Q: What does GGA-PBEsol give for Cd3ZnSTeSe2 (Amm2)?
A: The mean atomic volume is 27.2 Å³/atom.